Simulation summary

compound & space group & case & theory & remark & result \\
\hline
the reaction Al(CH3)2(Cp)* → Al(CH3)2* + (Cp)* on Al/Ir-terminated IrAl(110) & - & - & harmonic transition-state theory on r²SCAN+rVV10//rev-vdW-DF2 & the same calculation in rev-vdW-DF2 missed its lab check on barriers; an adsorbate's ring lies on the surface, and has nearly left its metal & log10 of the forward rate constant in s⁻¹ (200 °C) 6.2; log10 of the forward rate constant in s⁻¹ (300 °C) 7.5; log10 of the forward rate constant in s⁻¹ (400 °C) 8.4 \\
the reaction SiH4* + Br* → SiH3* + HBr* on Si-terminated tetragonal WSi2(112) precovered with 6.4 Br per nm² & - & 1.24 nm² cell & RPBE//rev-vdW-DF2 & the surface itself rearranges; the layer rearranges into a higher form than its reference, and a lower one may exist; the layer has a lower arrangement that the search missed; the barrier may be too high, as the path starts above the reactants' lowest state & activation barrier from the separately adsorbed reactants 2.73 eV \\
BPSG with an atomic ratio B:P:Si = 3:2:14 (modeled as Si₂₈B₆P₄O₇₅) & - & reaction P=O + HCl → P(Cl)-OH of one molecule with one P=O bond, avg. over 3 typical bond sites & r²SCAN+rVV10 & this method missed its lab check on reaction energies; the glass is a bond-switching model; many such bonds gave no path; at some sites it includes a lasting rearrangement of the glass & reaction energy (from the free gas and the empty glass, negative if favourable) 0.73 eV \\
amorphous In-Ga oxide (In:Ga = 1:5) & - & O atom (neighbours Ga at 1.82 Å (which has 4 O), Ga at 1.86 Å (4 O), In at 2.23 Å (6 O)), defect-free, quenched sample 3 & HSE06 ΔSCF on r²SCAN geometries & not checked against measurements; a learned potential made the glass & core-level O 1s binding-energy shift (relative to its element's mean in the defect-free film) 0.12 eV \\
HfO2 & Pca21 & La on Hf's site next to Mg on Hf's site, charge 0, spin 1/2, about C1 symmetry, nucleus: O with 2 Hf at 2.11 to 2.17 Å and 1 Mg at 2.46 Å, with the most spin & r²SCAN on HSE06 geometries & the electron may be partly the host's own; in a test radical the isotropic part was over 25% off the all-electron value & isotropic ¹⁷O hyperfine coupling a -87.0 MHz; axial ¹⁷O hyperfine coupling b (A∥ = a + 2b) -110 MHz \\
dissociation of [Fe(C₂HO₄)(H₂O)₄]⁺ into [Fe(C₂O₄)(H₂O)₄] and H⁺ in aqueous solution & - & ligand, in any protonation state: oxalate & r²SCAN-D4/SMD//B3LYP-D4 with no outer waters and a literature proton hydration energy & the same calculation in ωB97M-V/SMD missed its lab check; the method's mean absolute error on like measurements is 4.0 log units & pKa at 25 °C 0.6 \\
tin on the gallium site with added fluorine near the interface of a-Al₂O₃ on a-InGaZnO₄ & - & depth in a-InGaZnO₄ = 0.6 Å, relative to interface 1 & DFT (r2SCAN) & one site in one model; the passivant doesn't stay bonded at the defect; its depth differs with its charge; not checked against measurements & binding energy (positive if bound) relative to a free F atom (Fermi level at the VBM of amorphous InGaZnO4) 2.80 eV; binding energy (positive if bound) relative to a free F atom (Fermi level at mid-gap of amorphous InGaZnO4) 3.55 eV; binding energy (positive if bound) relative to a free F atom (Fermi level at the CBM of amorphous InGaZnO4) 4.31 eV \\
Al₃Ni₂ & P3̄m1 & vacancy-assisted indium migration, In_Ni + V_Ni start, lowest-energy pair with In on the Al site, rich limits from the elemental phases or spontaneous vacancy formation, competing phases ignored & PBEsol on r²SCAN geometries & the same calculation in r2SCAN missed its lab check; an upper bound; diffusion in real samples may be far faster & activation energy of diffusion with equilibrium vacancies (Ni-rich) 3.73 eV; activation energy of diffusion with equilibrium vacancies (Al-rich) 2.18 eV \\
(CH₃)₃CNH₂ adsorbed on Ru(0001) in the presence of 1.3 preadsorbed ethylbenzene molecules per nm² & - & 1.59 nm² cell, PhEt: ethylbenzene & optB88-vdW//rev-vdW-DF2 & the same calculation in rev-vdW-DF2 missed its lab check on clean surfaces & adsorption energy (negative if bound) -1.29 eV \\
amorphous In-Ga oxide (In:Ga = 1:2) & - & In atom (neighbours O at 2.05, 2.11, 2.18 and 2.23 Å; H at 1.71 Å; nearest metal Ga at 3.21 Å; 1.71 Å from the defect) at an O vacancy holding one H (charge -1; as H on metal; the missing O was bonded to 2 In and 1 Ga; nearest metals In at 1.6 Å, Ga at 1.8 Å, In at 2.5 Å, Ga at 3.1 Å and Ga at 3.3 Å) & HSE06 ΔSCF on r²SCAN geometries & not checked against measurements; a learned potential made the glass; metals trap two of the electrons, and in HSE06 such forms are almost never as stable as charge +1; without the cell's charged background, about 0.2 eV higher per unit of positive charge & core-level In 3d binding-energy shift (relative to its element's mean in the defect-free film) -0.67 eV \\
uncovered (111) face of iridium & - & O atom (bonded to C; one of 3 alike) of intact adsorbed Co(CO)3(NO), surface coverage 0.98 nm⁻² & RPBE ΔSCF on r²SCAN+rVV10 geometries & its lab check passed, but had no case like this; at best metastable, as a reacted form is lower & core-level O 1s binding energy (from the Fermi level, calibrated to one measured line) 531.27 eV \\
Pb2ZrTiO6 & R3m & Ir on Ti's site & hybrid DFT (HSE06) & a charge may not be stable & highest stable charge 5 e \\